DFT (r2SCAN) gives Fe15Mn2Y2 (No. 166) an average volume per atom of 14 Å³ per atom.